First-principles data

Task: estimate the r²SCAN result for the (101) surface of Nb2RuPtSn2 (I-42d) (ending in NbSn over Pt, NbSn and Ru and, on the other side, ending in Pt over NbSn and Ru).
Answer: mean specific surface energy 2.20 J m⁻² and half the trace of the mean surface stress tensor (tensile positive) 1.7 N/m

Q: What does r²SCAN give for the (110) surface of MgZn3Se4 (I-42m) (ending in Zn2Se2 over MgZnSe2 and, on the other side, ending in MgZnSe2 over Zn2Se2)?
A: The mean specific surface energy is 0.45 J m⁻² and the half the trace of the mean surface stress tensor (tensile positive) is 0.3 N/m.